Calculated properties

compound; case; theory; remark; result
amorphous indium gallium zinc oxide with an atomic ratio of In:Ga:Zn = 1:4:1; "O atom (bonded to 2 Ga and 1 Zn; 2.67 Å from the defect) at an O vacancy holding one H (charge -1; as H on metal; the missing O was bonded to 1 In, 1 Ga and 1 Zn; nearest metals Ga at 1.5 Å, In at 1.8 Å, Zn at 2.3 Å, In at 3.4 Å and Ga at 3.6 Å)"; DFT (r2SCAN); "such values missed their lab check; a learned potential made the glass; metals trap two of the electrons, and in HSE06 such forms are almost never as stable as charge +1"; "nuclear quadrupole coupling constant C_Q of ¹⁷O 5.23 MHz; asymmetry parameter η of the electric field gradient tensor 0.47"
amorphous InGaO_x (In/Ga = 1/2); "O atom (bonded to 2 In and 2 Ga; 3.69 Å from the defect) at an O vacancy (charge +2; the missing O was bonded to 1 In and 2 Ga; nearest metals Ga at 2.1 Å, In at 2.1 Å, Ga at 2.2 Å, Ga at 2.6 Å and Ga at 3.4 Å)"; HSE06 on r²SCAN geometries; "such values missed their lab check; a learned potential made the glass; the sign means little, as η is near 1"; nuclear quadrupole coupling constant C_Q of ¹⁷O -1.57 MHz
amorphous Ga2O3; "O atom (bonded to 3 Ga; 3.32 Å from the defect) at interstitial H (charge +1; as a hydroxyl; nearest metals Ga at 2.4 Å, Ga at 2.5 Å, Ga at 2.7 Å, Ga at 3.0 Å and Ga at 3.5 Å)"; DFT (r2SCAN); "such values missed their lab check; a learned potential made the glass; includes a lasting rearrangement of the glass"; "nuclear quadrupole coupling constant C_Q of ¹⁷O 4.96 MHz; asymmetry parameter η of the electric field gradient tensor 0.13"
amorphous GaZnO_x (Ga/Zn = 2/1); "O atom (bonded to 2 Ga and 1 Zn; 1.66 Å from the defect) at an O vacancy with two H 3.4 and 5.8 Å away (charge +2; as one H on metal and a hydroxyl; the missing O was bonded to 2 Ga and 1 Zn; the metals nearest to the vacant site are Ga at 1.7 Å, Ga at 2.0 Å, Zn at 2.2 Å, Ga at 3.3 Å and Zn at 3.4 Å)"; DFT (r2SCAN); "such values missed their lab check; a learned potential made the glass; includes a lasting rearrangement of the glass"; "nuclear quadrupole coupling constant C_Q of ¹⁷O 5.75 MHz; asymmetry parameter η of the electric field gradient tensor 0.27"
amorphous InGaO_x (In/Ga = 2/1); O atom (bonded to 4 In at 2.16 to 2.30 Å), defect-free, melt-quenched sample 3; r²SCAN with semicore states; "such values missed their lab check; a learned potential made the glass"; nuclear quadrupole coupling constant C_Q of ¹⁷O -1.95 MHz
amorphous In-Ga-Zn oxide (In:Ga:Zn = 1:3:6); "O atom (bonded to 2 Ga and 1 Zn; 3.26 Å from the defect) at an O vacancy (charge 0; the missing O was bonded to 1 In, 1 Ga and 2 Zn; nearest metals In at 1.6 Å, Ga at 1.9 Å, Zn at 2.1 Å, Zn at 2.1 Å and Zn at 3.5 Å)"; HSE06 on r²SCAN geometries; "such values missed their lab check; a learned potential made the glass"; nuclear quadrupole coupling constant C_Q of ¹⁷O 4.37 MHz
amorphous InZnO_x (In/Zn = 5/1); "O atom (bonded to 4 In; to 3 In without the defect; 2.37 Å from the defect) at interstitial H (charge -1; as H on metal; nearest metals In at 1.9 Å, In at 1.9 Å, In at 2.3 Å, In at 3.0 Å and Zn at 3.6 Å)"; LAK on r²SCAN geometries; "such values missed their lab check; a learned potential made the glass; usually not the lowest form at this charge"; nuclear quadrupole coupling constant C_Q of ¹⁷O -1.73 MHz
amorphous Ga-Zn oxide (Ga:Zn = 5:1); "O atom (bonded to 3 Ga; 2.00 Å from the defect) at an O vacancy (charge +2; the missing O was bonded to 3 Ga; nearest metals Ga at 1.7 Å, Ga at 2.4 Å, Ga at 2.7 Å, Ga at 2.9 Å and Ga at 3.2 Å)"; HSE06 on r²SCAN geometries; "such values missed their lab check; a learned potential made the glass; the sign means little, as η is near 1"; nuclear quadrupole coupling constant C_Q of ¹⁷O -5.09 MHz
amorphous GaZnO_x (Ga/Zn = 1/1); O atom (bonded to 2 Ga and 2 Zn at 1.83 to 2.35 Å), defect-free, melt-quenched sample 8; LAK on r²SCAN geometries; "such values missed their lab check; a learned potential made the glass"; nuclear quadrupole coupling constant C_Q of ¹⁷O -2.61 MHz
amorphous indium gallium zinc oxide with an atomic ratio of In:Ga:Zn = 2:3:1; O atom (bonded to 2 In and 1 Ga at 1.90 to 2.10 Å), defect-free, melt-quenched sample 4; r²SCAN with semicore states; "such values missed their lab check; a learned potential made the glass"; nuclear quadrupole coupling constant C_Q of ¹⁷O 6.21 MHz
amorphous InZnO_x (In/Zn = 1/3); "O atom (bonded to 1 In and 4 Zn; to 1 In and 3 Zn without the defect; 3.74 Å from the defect) at an O vacancy holding one H (charge -1; as H on metal; the missing O was bonded to 1 In and 3 Zn; nearest metals Zn at 1.9 Å, Zn at 2.1 Å, Zn at 2.1 Å, In at 2.2 Å and Zn at 3.1 Å)"; DFT (r2SCAN); "such values missed their lab check; a learned potential made the glass; it may ionize in a larger cell; metals trap two of the electrons, and in HSE06 such forms are almost never as stable as charge +1; the sign means little, as η is near 1"; "nuclear quadrupole coupling constant C_Q of ¹⁷O -1.44 MHz; asymmetry parameter η of the electric field gradient tensor 0.94"
amorphous InGaO_x (In/Ga = 1/5); "O atom (bonded to 2 In and 2 Ga; 3.39 Å from the defect) at an O vacancy holding one H (charge -1; as H on metal; the missing O was bonded to 1 In and 2 Ga; nearest metals Ga at 1.7 Å, In at 1.8 Å, Ga at 2.2 Å, Ga at 3.2 Å and Ga at 3.3 Å)"; DFT (r2SCAN); "such values missed their lab check; a learned potential made the glass; metals trap two of the electrons, and in HSE06 such forms are almost never as stable as charge +1"; "nuclear quadrupole coupling constant C_Q of ¹⁷O 2.22 MHz; asymmetry parameter η of the electric field gradient tensor 0.31"
amorphous indium gallium zinc oxide with an atomic ratio of In:Ga:Zn = 2:1:3; O atom (bonded to 1 In, 1 Ga and 2 Zn at 1.90 to 2.20 Å), defect-free, melt-quenched sample 6; r²SCAN with semicore states; "such values missed their lab check; a learned potential made the glass"; nuclear quadrupole coupling constant C_Q of ¹⁷O 2.39 MHz
amorphous In-Ga oxide (In:Ga = 3:1); O atom (bonded to 2 In and 1 Ga at 1.89 to 2.21 Å), defect-free, quenched sample 6; LAK on r²SCAN geometries; "such values missed their lab check; a learned potential made the glass"; nuclear quadrupole coupling constant C_Q of ¹⁷O 3.73 MHz
amorphous GaZnO_x (Ga/Zn = 1/2); "O atom (bonded to 1 Ga and 2 Zn; 2.54 Å from the defect) at an O vacancy (charge +2; the missing O was bonded to 1 Ga and 3 Zn; nearest metals Ga at 1.8 Å, Zn at 2.2 Å, Zn at 2.3 Å, Zn at 2.3 Å and Zn at 3.1 Å)"; HSE06 on r²SCAN geometries; "such values missed their lab check; a learned potential made the glass"; nuclear quadrupole coupling constant C_Q of ¹⁷O 4.70 MHz
amorphous indium gallium zinc oxide with an atomic ratio of In:Ga:Zn = 2:1:2; O atom (bonded to 1 In and 3 Zn at 1.95 to 2.20 Å), defect-free, melt-quenched sample 7; r²SCAN with semicore states; "such values missed their lab check; a learned potential made the glass; the sign means little, as η is near 1"; nuclear quadrupole coupling constant C_Q of ¹⁷O -2.55 MHz